Computed values

| crystal | space group | case | theory | remark | surface energy [J/m2] | experiment |
|---|---|---|---|---|---|---|
| (100) orthorhombic magnesium germanium nitride surface | Pna21 | slab thickness = 13.7 Å | DFT-LDA | - | 1.94 | - |
| (001) MoGe surface | P213 | slab thickness = 4.9 Å | PET-OMAD-S (machine-learned potential) | - | 1.78 | - |
| caesium oxide (Cs2O) | R-3m | (11-20) slab, slab thickness = 4.3 Å | DFT-LDA | - | 0.32 | - |
| (110) zinc-blende ZnTe surface | - | slab thickness = 10.9 Å | DFT-LDA | doubtful: it includes the strain energy of another functional's geometry | 0.42 | surface energy = 0.56 J/m² ((110) face, fracture energy, fracture experiments) |
| (001) HfMo2Si6 surface | C222 | slab thickness = 6.5 Å | DFT (PBEsol) | - | 2.30 | - |
| (11-20) TiTaC2 surface | R-3m | slab thickness = 7.7 Å | DFT (PBEsol) | - | 3.85 | - |
| (11-20) LuLa surface | P-6m2 | slab thickness = 5.3 Å | PET-OMat-S (machine-learned potential) | - | 0.81 | - |
| (11-20) 2H-aluminum phosphide surface | - | slab thickness = 9.6 Å | MACE-MPA-0+D3(BJ) (machine-learned potential) | - | 1.05 | - |
| (110) HfZrN2 surface | P4/mmm | slab thickness = 6.8 Å | PET-OMAD-S (machine-learned potential) | - | 1.41 | - |
| PtAg3 | Pm-3m | (111) surface, 6.9 Å film | MACE-MPA-0 (machine-learned potential) | - | 0.87 | - |
| (110) TiWRu2 surface | P4/mmm | slab thickness = 10.4 Å | DFT (PBEsol) | - | 2.74 | - |
| (110) LiIrGa2 surface | Fm-3m | slab thickness = 6.4 Å | DFT-LDA | doubtful: it includes the strain energy of another functional's geometry | 1.32 | - |
| (100) CoPtGeSi surface | P21 | slab thickness = 9.6 Å | DFT (PBEsol) | doubtful: it includes the strain energy of another functional's geometry | 0.97 | - |
| lithium calcium aluminum fluoride (LiCaAlF6) | P312 | (11-20) slab, slab thickness = 7.5 Å | DFT (PBEsol) | - | 0.74 | - |
| NiAs-type TiAs | P63/mmc | (11-20) surface, 3.6 Å film | DFT (PBE) | doubtful: it includes the strain energy of another functional's geometry | 0.89 | - |
| rhombohedral Sb | R-3m | (0001) surface, 14.7 Å film | DFT (PBEsol) | - | 0.29 | - |